compound	space group	method	calculated band gap [eV]	expt.
HgPt3O6	Cmmm	r2SCANh	1.0	-
ZnNaAs	Pnma, orthorhombic	HSE06	1.1	-
Fe2GeO5	Pnnm	r2SCAN+U	2.0	-
In₃AgSb₂Se₂	P4̄m2, tetragonal	HSE06	0.2	-
RuAs2O6	P42/mnm	r²SCAN	0.0	-
hexagonal BaZrSe3	P63/mmc	r2SCAN+rVV10	0.0	-
GaCdAgTe₃	Cc, monoclinic	DD-RSH-CAM with spin-orbit coupling	1.2	-
CuAu-ordered GaAlN2	P-4m2	DD-RSH-CAM with spin-orbit coupling	4.8	-
P₄S₃ (tetraphosphorus trisulfide)	Pnma, orthorhombic	HSE06+D3	2.8	-
KY(SeO3)2	Pnma	HSE06	5.7	-
orthorhombic lithium indium disulfide	-	HSE06	3.4	band gap = 3.57 eV (orthorhombic, direct)
chalcopyrite silver gallium ditelluride	-	DD-r2SCANH with spin-orbit coupling	1.1	band gap = 1.32 eV (chalcopyrite, 298 K, direct)
Ga₃Os	P4₂/mnm, tetragonal	DD-r2SCANH with spin-orbit coupling	1.1	-
SnTi₂O₆	P4̄2₁m, tetragonal	r2SCANh	3.3	-
AlInZn₃O₆	R3m, rhombohedral	r²SCAN	1.9	-
InMgAgSe₃	C222₁, orthorhombic	DD-r2SCANH with spin-orbit coupling	2.0	-